{"compound": "CdPbS2O6", "space_group": "Pm", "system": "[001] axis strained uniaxially by +3%", "method": "PBEsol", "remark": "doubtful", "shortest distance from Cd to its first shell of neighbours [Å]": 2.394}
{"compound": "Zn2CdMgS4", "space_group": "Pm", "method": "PBE", "shortest distance from Cd to its first shell of neighbours [Å]": 2.545, "longest distance from Cd to its first shell of neighbours [Å]": 2.556}
{"compound": "Cd2Zn3MgO6", "space_group": "Cm", "method": "PBE", "shortest distance from Cd to its first shell of neighbours [Å]": 2.199, "longest distance from Cd to its first shell of neighbours [Å]": 2.238}